First-principles data

Calculations on Hf substituting for La in Rb3LaCl6 (space group R-3) (1 in 4) with r²SCAN yield a net spin magnetisation per cell of 1 Bohr magnetons and a highest spin magnetic moment among all atomic sites of 0.567 Bohr magnetons.

With PBEsol+DMFT, we obtain for aluminum-site cobalt in zinc blende AlN (Co doping level: 6.25%) a largest long-lived d-shell local moment in the paramagnetic state of 3.585 Bohr magnetons and a largest equal-time local magnetic moment of any d shell of 3.638 Bohr magnetons.

With mTASK, we obtain for a two-dimensional crystal of titanium tin platinum sulfide (TiSnPtS6) (space group R3) (thickness of 2 layers) an electron effective mass m* of 1.20 m_e.

Calculations on a (100)-oriented surface of BaCuSF (space group P4/nmm) (t_film = 12.1 Å) with HSE06 yield a VBM depth below vacuum of 4.15 eV.

Calculations on gallium aluminum oxide (Ga2Al3O8) (space group C2/m) with r²SCAN+D3(BJ) yield a formation energy per atom of -2.65 eV atom⁻¹.

With r²SCAN, we obtain for cobalt-site gold (site 2 of 3) in cobalt aluminum germanide (Co5Al4Ge) (space group P4/mmm) (substituted fraction x = 1/20) (remark: doubtful: it includes the strain energy of another functional's geometry) a substitutional energy of 0.84 eV.

With r²SCAN+rVV10, we obtain for La2Sc4As2S (space group Cm) an average DOS within approximately ±0.4 eV of the Fermi level of 0.893 states/eV per atom and an excess enthalpy over a mechanical mixture of C2/m Sc6As2S and C2/m La6As2S of 86.92 meV atom⁻¹.

With HSE06, we obtain for a neutral Ce vacancy in BaCeN2 (space group P63/mmc) (32-atom cell) a calculated widest DOS gap near the Fermi level EF of 0.470 eV, a calculated energy gap between occupied and unoccupied states of 0.000 eV, a net spin magnetisation per cell of 4 Bohr magnetons and a highest spin magnetic moment among all atomic sites of 0.429 Bohr magnetons.

With r²SCAN, we obtain for Ta3Nb5C4N4 (space group Cm) a lattice constant a of 10.01 Å, a unit-cell parameter b of 4.423 Å and a lattice parameter c of 8.894 Å.

With MACE-MPA-0+D3(BJ) (machine-learned potential), we obtain for As substituting for S in RbAuZnS2 (space group C2/m) (1 in 12) a substitutional energy of 1.61 eV.

With HSE06, we obtain for a (110)-oriented surface of Al2PAs (space group I-42d) (t_film = 3.9 Å) an E_vac − E_CBM of 3.51 eV.

Calculations on a (11-20)-oriented surface of HfTa3C2As2 (space group P3m1) (t_film = 6.6 Å) with HSE06 yield a calculated bandgap of 0.00 eV.